Q: What does HSE give for monoclinic Mg3Sc2SiO8 (Cm)?
A: The average volume per atom is 10.9 Å^3/atom.

Task: estimate the r2SCAN+SOC result for orthorhombic Ta4Ga2C (Pbam).
Answer: density of states within about 0.4 eV of the Fermi energy 0.450 states/eV per atom

Task: estimate the PET-MAD-S 1.6 (machine-learned potential) result for a neutral Ge-on-Se antisite (next to 3 In and 1 Sn) in SnGeIn4Se8 (R3m) (28-atom cell, from the pure elements).
Answer: E_form 1.39 eV

Task: estimate the r2SCAN+rVV10 result for triclinic MnS5F (P1) (remark: doubtful: this method may have relaxed the cell to another structure than the given one).
Answer: average volume per atom 20.5 Å^3/atom

Task: estimate the r²SCAN result for the (010) surface of LiC2HO2 (P-1) (14.1 Å film).
Answer: film thickness measured between the outermost atomic centers 12.46 Å and smallest interatomic separation 1.084 Å

Q: What does r²SCAN give for tetragonal Ba4SrCa3 (P4/mmm)?
A: The density of states within about 0.4 eV of the Fermi energy is 1.527 states/eV per atom.

Task: estimate the mBEEF result for V(B)⁰ in rhombohedral CrGaB2O6 (R-3) (40-atom host supercell, chemical potentials taken from the elemental phases) (remark: doubtful: it includes the strain energy of another functional's geometry).
Answer: E_form 8.74 eV

Task: estimate the r²SCAN result for Se(P) in hexagonal LaRhP (P63/mmc) (1 out of 8).
Answer: density of states within about 0.4 eV of the Fermi energy 0.682 states/eV per atom